NbBe3 [R-3m, No. 166], r2SCAN-relaxed structure / r²SCAN / (ρ₀λ)_a, constant mean free path: 17.3 ×10⁻¹⁶ Ω m² / resistivity–mean free path product for transport along c, constant-λ approximation: 23.8 ×10⁻¹⁶ Ω m² / resistivity-mean free path product ρλ in the constant-λ approximation (from the orientationally averaged conductivity): 19.0 ×10⁻¹⁶ Ω m²